Relaxed structures from a DFT study of a Si vacancy near the interface of Al2O3 on Si(001)

They can include metastable forms and reference structures, such as a clean host or a free molecule. Learned potentials proposed many of the starting structures, and made any amorphous part.

A periodic cell (Al54H4O93Si103, charge +2), relaxed in r2SCAN:
254
Lattice="10.8885 0 0 0 10.8885 0 0.0498 0.3116 31.9149" pbc="T T T"
O 3.965 7.006 0.173
Si 8.405 2.651 0.362
Si 5.191 5.972 0.518
Si 5.977 10.457 0.484
Si 10.608 0.401 0.649
Si 3.661 2.909 0.589
Si 7.735 8.823 0.621
O 2.399 1.948 0.701
O 9.178 4.069 0.681
Si 2.882 8.069 0.804
Si 6.957 1.425 1.802
Si 6.859 7.036 1.82
Si 10.046 4.756 1.943
Si 1.123 6.685 1.881
Si 9.481 9.688 1.897
Si 1.392 1.401 1.957
Si 4.239 9.619 1.984
Si 4.253 4.468 2.079
Si 5.62 2.852 3.189
Si 0.188 3.014 3.225
Si 8.315 5.754 3.21
Si 0.047 8.318 3.213
Si 2.845 0.115 3.283
Si 8.251 0.2 3.334
Si 2.673 5.651 3.356
Si 5.575 8.31 3.36
Si 6.971 4.292 4.536
Si 4.185 1.553 4.594
Si 9.662 1.613 4.577
Si 4.147 6.981 4.65
Si 1.435 9.665 4.596
Si 1.463 4.244 4.748
Si 9.581 7.072 4.681
Si 6.913 9.703 4.696
Si 0.11 0.205 5.933
Si 5.554 5.606 5.936
Si 5.526 0.196 5.993
Si 2.852 2.88 6.027
Si 8.281 2.933 5.96
Si 0.065 5.657 6.008
Si 2.792 8.341 5.998
Si 8.256 8.386 6.077
Si 6.909 1.566 7.335
Si 4.21 4.271 7.337
Si 4.152 9.714 7.348
Si 1.455 1.523 7.353
Si 9.605 4.286 7.361
Si 1.447 6.997 7.373
Si 6.875 6.975 7.355
Si 9.647 9.769 7.352
Si 2.795 0.164 8.723
Si 8.274 0.211 8.711
Si 0.079 2.898 8.702
Si 5.547 2.925 8.702
Si 2.834 5.625 8.697
Si 8.245 5.635 8.722
Si 5.514 8.347 8.707
Si 0.097 8.389 8.707
Si 4.17 1.551 10.031
Si 1.452 4.267 10.039
Si 9.607 7.036 10.048
Si 6.906 9.714 10.046
Si 9.612 1.557 10.111
Si 6.896 4.271 10.084
Si 4.173 6.981 10.089
Si 1.436 9.713 10.112
Si 5.559 0.219 11.373
Si 2.791 2.882 11.391
Si 0.086 5.662 11.366
Si 2.796 8.33 11.441
Si 8.248 8.363 11.444
Si 0.068 0.179 11.487
Si 8.219 2.904 11.461
Si 5.576 5.649 11.454
Si 4.199 4.215 12.703
Si 9.581 4.343 12.716
Si 4.219 9.73 12.685
Si 6.865 1.524 12.849
Si 1.444 1.557 12.817
Si 1.414 6.971 12.797
Si 6.94 7.006 12.862
Si 9.557 9.72 12.861
Si 2.858 5.558 14.018
Si 2.886 0.139 14.078
Si 10.881 2.984 14.058
Si 5.561 8.459 14.111
Si 5.48 2.9 14.179
Si 8.307 5.615 14.239
Si 10.905 8.311 14.179
Si 8.185 0.184 14.284
Si 4.177 7.016 15.275
Si 1.477 4.23 15.368
Si 1.462 9.706 15.383
Si 9.53 1.701 15.522
Si 6.857 4.238 15.543
Si 4.129 1.513 15.575
Si 9.625 6.982 15.702
Si 6.803 9.714 15.723
Si 0.488 0.644 16.418
Si 2.179 2.323 16.575
Si 2.69 8.169 16.639
Si 5.715 5.946 16.656
Si 0.541 5.835 16.761
Si 7.981 2.765 17.041
Si 5.625 0.458 17.088
Si 8 8.136 17.05
O 1.6 7.039 17.197
O 6.874 6.944 17.321
O 6.998 1.413 17.51
H 4.914 5.4 17.769
O 3.602 8.762 17.822
H 0.178 0.385 17.857
O 2.167 2.389 18.243
O 0.436 5.059 18.204
O 8.538 8.79 18.427
O 8.303 3.376 18.481
O 5.234 0.391 18.73
Al 1.62 0.872 19.284
Al 1.072 3.648 19.256
O 1.476 10.052 19.312
Al 7.055 0.922 19.395
Al 3.743 8.296 19.474
O 8.817 0.645 19.617
O 2.518 4.7 19.582
O 5.449 7.648 19.613
Al 1.178 6.088 19.719
O 0.384 2.069 19.783
O 5.468 4.71 19.819
O 7.944 5.651 19.855
Al 6.281 6.188 20.014
O 2.263 7.504 20.031
Al 8.677 9.686 19.952
Al 7.627 3.81 20.129
O 10.701 7.253 20.086
O 6.598 2.312 20.321
O 6.932 10.221 20.349
Al 4.481 0.227 20.408
Al 0.859 8.807 20.385
O 2.932 1.06 20.482
Al 3.935 4.445 20.54
O 0.297 4.725 20.565
Al 9.841 1.619 20.681
Al 9.125 6.693 20.677
O 4.31 9.426 20.72
O 10.176 9.675 20.888
Al 6.053 8.752 20.967
O 8.093 8.16 21.09
O 9.079 3.177 21.164
O 4.157 3.06 21.605
O 6.144 6.625 21.787
O 5.225 0.755 21.95
Al 2.863 1.903 22.033
O 3.439 5.52 21.978
Al 5.866 2.516 22.051
O 6.939 4.077 22.06
Al 10.401 4.517 22.097
O 10.526 0.967 22.185
O 9.08 5.767 22.228
O 1.383 9.197 22.154
O 1.569 3.135 22.337
Al 10.678 10.048 22.602
Al 4.684 6.47 22.738
O 6.259 9.16 22.745
O 7.384 1.689 22.915
Al 2.192 4.678 22.926
Al 8.227 8.508 22.881
Al 6.686 10.955 22.938
Al 8.335 3.147 22.964
O 0.731 5.628 23.025
Al 7.242 5.608 23.073
O 9.996 8.304 23.239
O 2.13 0.917 23.292
O 4.009 7.963 23.272
Al 0.487 2.01 23.418
O 10.086 3.296 23.422
Al 2.418 8.689 23.427
O 8.369 10.247 23.417
O 5.265 2.716 23.947
Al 10.894 6.96 23.944
O 7.674 7.205 23.94
O 5.5 5.59 24.002
O 7.955 4.383 24.301
Al 4.966 9.178 24.281
O 2.99 4.149 24.395
O 10.867 10.661 24.386
O 5.699 10.818 24.502
O 1.467 7.755 24.614
Al 4.757 4.2 24.677
O 3.127 9.696 24.764
Al 1.917 0.4 25.023
Al 4.933 1.387 25.011
Al 9.197 10.564 24.977
O 0.944 2.143 25.231
O 10.331 6.04 25.408
O 3.311 1.513 25.604
Al 8.855 5.041 25.615
Al 7.366 7.73 25.569
O 5.702 8.326 25.695
Al 2.331 3.119 25.777
O 8.402 9.2 25.905
O 8.764 1.008 26.184
Al 2.073 8.483 26.171
O 7.706 6.175 26.369
O 5.741 1.867 26.518
O 4.522 4.225 26.465
O 1.431 10.192 26.496
O 1.995 4.895 26.602
O 3.467 7.411 26.743
Al 0.554 5.895 26.817
Al 7.221 1.187 27.04
O 9.528 4.085 26.964
Al 3.623 5.684 27.137
O 0.846 7.594 27.242
Al 5.116 8.07 27.439
Al 9.474 2.43 27.617
Al 4.654 2.743 27.649
O 2.69 2.766 27.667
Al 8.151 9.485 27.66
Al 0.416 10.621 27.845
O 7.082 8.148 27.956
O 5.426 6.334 28.091
Al 7.476 6.454 28.104
O 9.88 9.547 28.112
O 6.966 10.727 28.115
O 7.796 2.347 28.179
O 10.651 1.3 28.289
O 0.475 5.175 28.526
O 9.357 6.716 28.455
O 4.586 9.318 28.47
Al 10.607 7.934 28.595
Al 1.872 4.109 28.666
Al 9.607 4.915 28.745
O 4.348 1.245 28.757
Al 2.617 1.435 28.925
O 3.269 5.172 28.892
O 5.483 3.635 28.978
O 7.799 5.008 29.05
O 1.789 10.775 29.03
Al 5.373 10.675 29.123
O 9.792 3.285 29.421
Al 7.19 3.417 29.423
Al 4.949 5.269 29.441
O 1.6 2.677 29.839
O 0.476 8.413 30.022
Al 10.809 1.997 30.066
Al 1.311 9.81 30.467
O 5.705 10.921 30.818
O 0.33 0.362 31.019
O 5.558 5.597 31.004
O 7.439 3.037 31.061
H 8.213 8.774 31.146
H 4.501 2.828 31.314
O 2.474 9.485 31.646
O 9.788 1.994 31.816

A periodic cell (Al54H4O93Si103, charge +2), relaxed in r2SCAN:
254
Lattice="10.8885 0 0 0 10.8885 0 0.0498 0.3116 31.9149" pbc="T T T"
O 3.866 7.084 0.034
Si 7.887 2.055 0.318
O 9.474 1.797 0.411
O 0.854 4.212 0.451
Si 5.006 5.967 0.484
Si 5.915 10.326 0.472
Si 7.75 8.805 0.645
Si 10.579 0.575 0.71
Si 2.289 3.356 0.718
Si 2.838 8.137 0.785
O 9.262 5.073 1.732
Si 0.018 4.821 1.774
Si 6.729 7.035 1.784
Si 1.479 1.534 1.92
Si 9.508 9.74 1.898
Si 6.581 1.291 1.981
Si 3.98 4.426 1.956
Si 4.219 9.586 1.996
Si 1.28 6.863 2.093
Si 8.268 5.709 2.957
Si 2.867 0.174 3.229
Si 5.391 2.96 3.189
Si 8.237 0.244 3.332
Si 0.279 3.011 3.333
Si 0.029 8.413 3.285
Si 5.586 8.338 3.388
Si 2.805 5.736 3.489
Si 6.947 4.293 4.426
Si 4.146 1.573 4.637
Si 9.63 1.688 4.588
Si 9.553 6.988 4.56
Si 1.448 9.762 4.599
Si 6.931 9.726 4.708
Si 1.546 4.279 4.816
Si 4.21 7.057 4.761
Si 0.097 0.267 5.935
Si 8.227 2.98 5.941
Si 5.614 5.622 5.943
Si 5.527 0.217 6.002
Si 0.057 5.662 5.987
Si 8.274 8.337 6.022
Si 2.787 8.414 6.021
Si 2.868 2.895 6.106
Si 6.903 1.591 7.339
Si 9.586 4.31 7.348
Si 9.654 9.755 7.311
Si 1.434 1.554 7.391
Si 4.255 4.292 7.357
Si 1.435 7.024 7.354
Si 6.9 6.988 7.372
Si 4.151 9.755 7.376
Si 2.788 0.195 8.749
Si 8.276 0.206 8.682
Si 0.054 2.929 8.712
Si 5.561 2.94 8.732
Si 2.836 5.647 8.68
Si 8.259 5.654 8.742
Si 0.097 8.405 8.705
Si 5.516 8.363 8.708
Si 1.45 4.291 10.036
Si 6.908 9.729 10.045
Si 4.167 1.575 10.052
Si 9.602 1.558 10.103
Si 6.91 4.286 10.102
Si 4.17 6.995 10.087
Si 9.617 7.055 10.061
Si 1.433 9.724 10.12
Si 5.558 0.23 11.38
Si 2.782 2.904 11.4
Si 0.093 5.677 11.377
Si 2.796 8.34 11.447
Si 8.246 8.377 11.449
Si 0.061 0.19 11.489
Si 8.22 2.904 11.471
Si 5.572 5.661 11.457
Si 4.198 4.227 12.712
Si 9.586 4.346 12.72
Si 4.217 9.74 12.693
Si 1.437 1.567 12.822
Si 1.418 6.982 12.808
Si 6.861 1.533 12.861
Si 6.936 7.016 12.867
Si 9.552 9.732 12.868
Si 2.859 5.564 14.028
Si 2.88 0.148 14.084
Si 10.875 2.988 14.071
Si 5.555 8.463 14.12
Si 5.476 2.908 14.192
Si 8.303 5.615 14.239
Si 10.903 8.322 14.183
Si 8.175 0.188 14.296
Si 4.179 7.014 15.287
Si 1.476 4.234 15.374
Si 1.463 9.708 15.394
Si 9.523 1.699 15.536
Si 4.119 1.521 15.587
Si 6.86 4.239 15.561
Si 9.62 6.987 15.697
Si 6.79 9.718 15.737
Si 0.487 0.646 16.426
Si 2.17 2.329 16.589
Si 2.689 8.165 16.645
Si 5.72 5.949 16.67
Si 0.535 5.84 16.755
Si 7.998 8.139 17.048
Si 5.599 0.458 17.107
Si 7.975 2.751 17.059
O 1.594 7.04 17.212
O 6.872 6.951 17.344
O 6.976 1.408 17.539
H 4.924 5.405 17.79
O 3.605 8.749 17.833
H 0.177 0.4 17.872
O 0.426 5.057 18.197
O 2.138 2.387 18.266
O 8.552 8.786 18.423
O 8.311 3.344 18.508
O 5.194 0.403 18.758
Al 1.59 0.864 19.279
Al 1.02 3.64 19.259
O 1.498 10.037 19.304
Al 7.024 0.91 19.412
Al 3.727 8.283 19.482
O 8.791 0.636 19.642
O 2.463 4.68 19.632
Al 1.147 6.077 19.712
O 5.426 7.624 19.652
O 0.36 2.056 19.816
O 5.418 4.701 19.857
O 7.92 5.614 19.865
Al 8.671 9.669 19.948
Al 6.262 6.162 20.039
O 2.25 7.483 20.039
Al 7.63 3.78 20.143
O 10.686 7.253 20.08
O 6.582 2.305 20.347
O 6.923 10.191 20.336
Al 4.427 0.227 20.428
Al 0.86 8.791 20.359
O 2.864 1.041 20.54
O 0.208 4.735 20.545
Al 3.889 4.429 20.567
Al 9.812 1.602 20.701
Al 9.121 6.65 20.668
O 4.283 9.419 20.732
O 10.193 9.679 20.864
Al 6.027 8.756 20.964
O 8.107 8.134 21.082
O 9.061 3.156 21.203
O 4.108 3.037 21.63
O 6.16 6.588 21.816
O 5.224 0.729 21.949
Al 2.765 1.947 22.046
O 3.417 5.487 22.026
Al 5.831 2.493 22.075
O 6.912 4.054 22.103
Al 10.392 4.504 22.111
O 1.401 9.187 22.143
O 10.483 0.955 22.223
O 9.059 5.749 22.239
O 1.473 3.183 22.349
Al 10.695 10.028 22.566
O 6.257 9.144 22.743
Al 4.7 6.408 22.75
Al 8.228 8.47 22.862
Al 6.68 10.947 22.942
O 7.356 1.683 22.951
Al 8.298 3.141 22.989
Al 2.159 4.683 22.982
O 0.714 5.651 23.024
Al 7.238 5.591 23.099
O 10.01 8.328 23.249
O 4.042 7.896 23.28
O 8.389 10.222 23.334
O 2.011 1.055 23.382
Al 2.468 8.637 23.378
Al 0.407 2.012 23.46
O 10.044 3.298 23.466
O 5.176 2.656 23.969
O 5.486 5.526 24.022
Al 10.922 6.994 23.955
O 7.681 7.194 23.964
Al 5.001 9.156 24.247
O 7.957 4.378 24.35
O 0.057 10.635 24.4
O 2.907 4.095 24.462
O 3.21 9.774 24.546
O 5.72 10.802 24.516
O 1.521 7.765 24.619
Al 4.707 4.154 24.697
Al 9.232 10.486 24.87
Al 4.857 1.323 25.045
Al 1.984 11.063 24.963
O 10.322 6.146 25.386
O 0.604 2.329 25.515
O 3.173 1.451 25.591
Al 8.884 5.124 25.604
Al 7.382 7.735 25.6
O 5.706 8.295 25.686
O 8.832 1.054 25.86
Al 2.241 3.079 25.872
O 8.412 9.228 25.869
Al 2.01 8.278 26.278
O 7.739 6.186 26.41
O 5.736 1.808 26.516
O 4.547 4.225 26.472
O 1.528 10.044 26.498
Al 9.909 2.382 26.71
O 1.949 4.842 26.714
O 3.489 7.352 26.791
Al 7.356 1.304 26.901
O 9.874 4.246 26.889
Al 0.379 5.7 26.912
Al 3.62 5.624 27.171
O 0.825 7.435 27.304
Al 5.163 8.043 27.442
Al 8.197 9.542 27.631
O 8.167 2.57 27.714
O 2.783 2.741 27.67
Al 4.743 2.75 27.681
Al 0.473 10.635 27.78
O 7.171 8.185 27.935
O 10.695 1.389 28.019
O 9.941 9.571 28.027
O 5.548 6.352 28.148
O 7.119 10.883 28.076
Al 7.533 6.466 28.154
O 4.686 9.395 28.351
O 9.417 6.689 28.49
Al 10.618 7.945 28.615
Al 1.954 4.106 28.713
O 0.528 5.121 28.73
O 4.399 1.261 28.8
Al 2.671 1.423 28.925
O 5.76 3.58 28.868
O 3.427 5.066 28.898
Al 9.68 4.905 28.953
O 7.872 5.021 29.13
Al 5.466 10.718 29.081
O 1.722 10.825 29.068
Al 7.569 3.288 29.234
Al 5.142 5.156 29.432
O 1.564 2.629 29.734
O 9.631 3.31 29.724
Al 10.783 2.019 29.764
O 0.373 8.522 30.058
Al 1.127 9.951 30.544
O 7.334 2.535 30.798
O 5.705 10.801 30.8
O 0.069 0.577 30.959
O 5.551 5.577 31.03
H 8.216 8.784 31.158
H 3.002 3.458 31.326
O 2.262 9.612 31.754

A periodic cell (Al54H4O93Si103, charge +1, net moment 1 μB), relaxed in r2SCAN:
254
Lattice="10.8885 0 0 0 10.8885 0 0.0498 0.3116 31.9149" pbc="T T T"
O 3.994 7.042 0.157
Si 8.43 2.644 0.33
Si 2.779 3.193 0.476
Si 5.129 5.917 0.543
Si 6.025 10.471 0.461
O 9.182 4.089 0.638
Si 7.785 8.841 0.642
Si 10.732 0.472 0.662
Si 2.908 8.109 0.756
Si 6.953 1.467 1.782
Si 1.503 1.685 1.819
Si 6.838 7.046 1.812
Si 10.036 4.791 1.912
Si 1.15 6.727 1.863
Si 4.26 9.668 1.944
Si 9.545 9.751 1.9
Si 4.137 4.346 1.972
Si 5.599 2.918 3.137
Si 2.874 0.259 3.154
Si 0.158 3.049 3.215
Si 8.309 5.786 3.188
Si 0.081 8.362 3.199
Si 8.263 0.249 3.31
Si 2.732 5.672 3.305
Si 5.574 8.353 3.338
Si 6.956 4.318 4.498
Si 1.476 9.774 4.503
Si 4.215 1.602 4.553
Si 9.646 1.67 4.567
Si 4.143 7.029 4.622
Si 9.595 7.107 4.643
Si 1.469 4.303 4.696
Si 6.92 9.745 4.662
Si 0.12 0.254 5.888
Si 8.268 2.987 5.943
Si 5.555 5.648 5.904
Si 2.797 8.422 5.942
Si 5.53 0.235 5.965
Si 2.854 2.922 5.978
Si 0.072 5.695 5.981
Si 8.263 8.42 6.042
Si 1.463 1.565 7.313
Si 6.909 1.606 7.306
Si 4.208 4.309 7.297
Si 9.611 4.325 7.334
Si 6.88 7.01 7.32
Si 1.454 7.057 7.318
Si 4.161 9.754 7.319
Si 9.659 9.806 7.307
Si 2.797 0.203 8.697
Si 8.28 0.244 8.679
Si 0.085 2.932 8.676
Si 5.541 2.959 8.678
Si 2.835 5.671 8.657
Si 8.246 5.67 8.7
Si 0.099 8.424 8.678
Si 5.52 8.379 8.683
Si 4.17 1.582 10.006
Si 1.458 4.304 10.003
Si 9.611 7.067 10.018
Si 6.915 9.744 10.015
Si 9.616 1.586 10.078
Si 6.896 4.3 10.054
Si 4.177 7.01 10.058
Si 1.439 9.744 10.08
Si 0.086 5.684 11.346
Si 5.56 0.243 11.354
Si 2.791 2.915 11.375
Si 8.218 2.929 11.442
Si 5.571 5.671 11.44
Si 2.799 8.356 11.422
Si 8.253 8.389 11.429
Si 0.067 0.203 11.468
Si 4.202 4.233 12.692
Si 9.583 4.361 12.694
Si 4.223 9.752 12.664
Si 6.862 1.548 12.825
Si 1.443 1.58 12.791
Si 1.416 6.99 12.769
Si 6.942 7.024 12.838
Si 9.559 9.745 12.843
Si 2.849 5.572 14.015
Si 2.888 0.161 14.065
Si 10.873 2.995 14.053
Si 5.562 8.475 14.104
Si 5.48 2.915 14.184
Si 8.306 5.625 14.23
Si 0.021 8.323 14.167
Si 8.176 0.201 14.272
Si 4.188 7.016 15.256
Si 1.476 4.227 15.36
Si 1.472 9.717 15.36
Si 9.521 1.707 15.51
Si 6.868 4.243 15.543
Si 4.124 1.524 15.572
Si 9.629 6.988 15.678
Si 6.8 9.734 15.711
Si 0.472 0.634 16.408
Si 2.163 2.315 16.586
Si 2.702 8.175 16.631
Si 5.717 5.949 16.661
Si 0.543 5.833 16.765
Si 8.007 8.146 17.037
Si 5.613 0.468 17.108
Si 7.979 2.758 17.069
O 1.597 7.049 17.13
O 6.876 6.963 17.273
O 6.984 1.418 17.513
H 0.143 0.348 17.833
H 4.933 5.401 17.783
O 3.618 8.734 17.819
O 2.146 2.37 18.244
O 0.45 5.057 18.196
O 8.552 8.786 18.402
O 8.325 3.363 18.496
O 5.208 0.391 18.732
Al 1.606 0.841 19.302
Al 1.021 3.62 19.282
O 1.468 10.021 19.273
Al 7.032 0.891 19.433
Al 3.746 8.245 19.477
O 8.788 0.613 19.619
O 2.461 4.651 19.645
O 5.446 7.595 19.623
O 0.349 2.027 19.759
O 5.382 4.698 19.834
Al 1.148 6.045 19.78
O 7.914 5.604 19.883
O 2.247 7.464 19.992
Al 8.653 9.64 19.961
Al 6.249 6.129 20.087
O 10.681 7.214 20.105
Al 7.659 3.767 20.182
O 6.588 2.303 20.327
O 6.906 10.161 20.308
Al 0.847 8.778 20.369
Al 4.456 11.087 20.432
O 2.909 1.037 20.492
Al 3.885 4.409 20.601
O 0.2 4.689 20.551
Al 9.82 1.571 20.691
Al 9.114 6.631 20.728
O 4.295 9.391 20.704
O 10.172 9.642 20.842
Al 6.039 8.707 20.983
O 8.074 8.11 21.096
O 9.075 3.122 21.191
O 4.134 3.01 21.635
O 6.122 6.588 21.827
O 5.243 0.712 21.939
Al 2.804 1.893 22.047
O 3.404 5.473 22.03
Al 5.852 2.486 22.097
O 6.939 4.042 22.091
Al 10.407 4.446 22.141
O 1.368 9.147 22.121
O 10.513 0.912 22.16
O 1.511 3.122 22.337
O 9.061 5.697 22.265
Al 10.643 9.984 22.577
O 6.24 9.119 22.747
Al 4.663 6.42 22.782
O 7.377 1.648 22.917
Al 8.191 8.431 22.918
Al 8.323 3.102 23.023
Al 2.17 4.625 23.006
O 0.715 5.588 23.033
Al 6.686 10.91 22.953
Al 7.217 5.56 23.148
O 9.976 8.238 23.189
O 2.077 0.88 23.26
O 3.989 7.92 23.257
O 8.38 10.195 23.31
Al 2.407 8.666 23.413
Al 0.448 1.9 23.463
O 10.07 3.22 23.458
O 5.286 2.699 23.975
O 5.485 5.524 24.02
Al 10.876 6.927 23.961
O 7.641 7.151 24.015
Al 4.936 9.155 24.287
O 10.847 10.612 24.33
O 2.977 4.044 24.432
O 7.947 4.325 24.371
O 5.725 10.783 24.513
O 1.455 7.739 24.598
Al 4.732 4.163 24.748
O 3.152 9.718 24.657
Al 9.17 10.512 24.894
Al 1.977 0.321 25
Al 4.963 1.356 25.041
O 0.923 2.025 25.264
O 10.256 6.065 25.383
O 3.319 1.438 25.527
Al 8.824 5.076 25.659
Al 7.33 7.703 25.687
O 5.626 8.255 25.683
O 8.435 9.144 25.799
Al 2.269 3.037 25.858
O 8.662 0.882 26.036
Al 1.951 8.325 26.233
O 5.746 1.916 26.537
O 4.483 4.316 26.515
O 1.791 4.824 26.498
O 7.671 6.113 26.47
O 1.427 10.085 26.466
O 3.389 7.312 26.823
Al 0.339 5.677 26.925
Al 7.287 1.294 27.007
O 9.775 4.323 27.07
Al 3.286 5.544 27.143
O 0.728 7.439 27.226
Al 5.058 8.019 27.441
Al 8.187 9.601 27.525
O 2.793 2.693 27.588
Al 4.633 2.78 27.673
Al 9.619 2.716 27.833
O 7.165 8.213 27.757
Al 0.422 10.691 27.776
O 7.89 2.556 28.045
O 9.905 9.596 28.037
O 7.034 10.838 28.112
Al 7.464 6.522 28.205
O 10.596 1.345 28.295
O 5.577 6.469 28.306
O 4.637 9.355 28.41
O 9.311 6.818 28.629
Al 10.601 7.99 28.576
O 4.404 1.276 28.822
Al 2.661 1.508 28.883
O 3.25 5.193 28.932
O 0.518 5.315 28.873
O 5.503 3.691 28.961
O 1.789 10.852 28.962
Al 9.649 5.1 29.096
Al 5.423 10.707 29.09
O 7.849 5.064 29.192
Al 7.181 3.469 29.405
O 9.871 3.361 29.53
Al 4.945 5.313 29.461
Al 1.818 4.464 29.736
O 1.608 2.616 29.862
O 0.54 8.471 29.959
Al 10.845 1.958 30.09
Al 1.375 9.863 30.399
O 5.788 10.868 30.794
O 0.362 0.354 31.021
O 7.509 2.946 30.989
O 5.551 5.546 31.048
H 8.272 8.78 31.174
O 2.043 4.608 31.467
H 3.746 2.648 31.568
O 2.533 9.524 31.584
O 9.83 1.998 31.823
